Calculated properties

Calculations on chalcopyrite-ordered Ga2SbAs with hybrid DFT (HSE06) yield a theoretical electronic band gap of 0.97 eV. In experiments on GaAs0.5Sb0.5 (alloy, F-43m), the band gap is 0.81 eV.
With DFT (r2SCAN), we obtain for NaLu5S8 in C2/m an E_form of -2.23 eV per atom.